Computed values

* MgAlO(PO4) in P21/c, monoclinic, (110) surface plane, top layer O, then O, O and P: r²SCAN filled surface states above valence top 2.23 eV, empty surface states below conduction bottom 0.49 eV, tensile surface stress averaged over directions 1.3 N/m
* Hg3BeS4 in I-42m, (001) surface, ending in half a plane of Hg over 2 S: r²SCAN outer atoms move out from slab middle (Hg) -1.13 Å
* AgCd2AlTe4 in I-42m, tetragonal, V_Te, in the growth regime where the defect forms most readily: r²SCAN+rVV10 with HSE06 band edges formation energy with Fermi level in mid gap 2.42 eV
* Na2Se3 in Pnma, Cl on Se's site, site 4c at 0.25 0.25 0.84: HSE (remark: further charges may be stable) transition level above valence band (+1/-1) 0.47 eV, transition level below conduction band (+1/-1) 0.93 eV